{"compound": "RuYSi", "space_group": "#62", "system": "(101)-oriented surface", "method": "PET-MAD, on structures that it relaxed and DFT didn't", "remark": "on (101), nearest to Ru and Si", "barrier to splitting adsorbed N2 by a learned potential, which relaxed the structures [eV]": 1.27, "transition-state energy for splitting N2 by a learned potential, which relaxed the structures [eV]": -0.02, "energy of N2's fragments side by side by a learned potential, which relaxed the structures [eV]": -0.73}